Simulation summary

- Y4AsPSe2 [P2/m], substitutional Te on the P site, 1 of 4 replaced: r2SCAN lattice constant a 7.077 Å, lattice constant b 4.091 Å, lattice constant c 7.127 Å, mean distance from the doped site to its 6 nearest neighbours 3.016 Å, change in volume per atom 1.729 %
- Sr7CaRu4Ga4 [R3m]: PET-OMAD-S (machine-learned potential) formation energy -0.19 eV per atom
- Fe6Co5Ni, film, in (10-10) orientation,, approx. thickness: 10 Å, orientation: {211} (parent cubic basis): HSE12s theoretical band gap 0.00 eV
- Sr3MgIn (001) surface [Cmcm], slab thickness = 8.7 Å: r2SCAN work function 2.94 eV